| Formula | Symmetry | System | Method | Remark | Result |
|---|---|---|---|---|---|
| wurtzite Al0.75Sc0.25N with 8.33% B on the cation sublattice | - | film orientation (0001), +2% biaxial strain, Al32Sc12B4N48 simulation cell, one quasi-random structure | HSE06 on r2SCAN+rVV10 geometries | this method missed its lab check | calculated energy band gap (counting any defect levels) 3.18 eV |
| a free-standing (100) film of 8 cation layers cut from tetragonal (P42/nmc) Hf0.5Zr0.5O2 | - | indexed on a 3.6 × 3.6 × 5.2 Å cell, Hf and Zr in alternate planes, at +3% biaxial strain, bare | r2SCAN+rVV10 | not checked against measurements | relative energy of the identically strained bulk counterpart (unstrained monoclinic P21/c bulk taken as zero) 137.3 meV per cation |
| otherwise Cl-saturated Si(001)(2×1) | - | reaction SiH2Cl2(g) → SiHCl2* + H* (dissociative adsorption) at the two atoms of one dimer (bare Si and bare Si), cell cross-section 2.36 nm² parallel to the surface | r2SCAN+rVV10 | - | ZPE contribution to the surface reaction barrier Ea, referenced to the adsorbed reactant -0.03 eV; ΔE_ZPE of the TS with respect to the separated reactants -0.01 eV; zero-point energy correction to the adsorption energy before reaction 0.02 eV; difference in zero-point energy between the product and the separated reactants (product minus reactants) 0.03 eV |
| amorphous In-Ga-Zn oxide (In:Ga:Zn = 1:3:2) | - | O atom (bonded to 1 In and 2 Ga at 1.84 to 2.21 Å), defect-free, quenched sample 7 | HSE06 on r2SCAN geometries | such values missed their lab check; a learned potential made the glass | ¹⁷O quadrupole coupling C_Q (eQV_zz/h) 4.99 MHz |
| TaSi2 (tantalum silicide) | P6222 | randomly distributed substitutional Si on Ta sites, Ta-site fraction 37%, overall site fraction 12.2/100 | DFT (PBEsol) | the lattice partly rebuilt itself on relaxing | ρ 6.81 g/cm³; volume dilatation referred to a perfect lattice of as many sites (uncertain by no less than 0.5 percentage points) 2.9 % |
| wurtzite Al0.83Sc0.17N with 4.17% In on the cation sublattice | - | zero stress, single Al38Sc8In2N48 SQS, homogeneous polarization switching via the nonpolar h-BN-like phase | HSE06 on r2SCAN+rVV10 geometries | - | calculated energy band gap (at the transition state) 3.55 eV |
| gas-phase formation of Al(SiCl3)(CH3)2 and H2 from AlH(CH3)2 and SiHCl3 by silylation | - | - | CCSD(T)//ωB97X-D3(BJ) | not checked against measurements | heat of reaction ΔH at 298 K -0.4 kJ mol⁻¹ |
| 4H-CSi | - | substitutional Bi impurity at the C site (Bi_C), polytype 4H, h site of the C sublattice, defect charge +1 | r2SCAN meta-GGA | - | smallest eigenvalue of the on-site force-constant matrix of Bi 27.5 eV/Å²; intermediate principal on-site spring constant k_mid of bismuth 28.0 eV/Å²; on-site force constant of Bi along the stiffest direction 28.0 eV/Å² |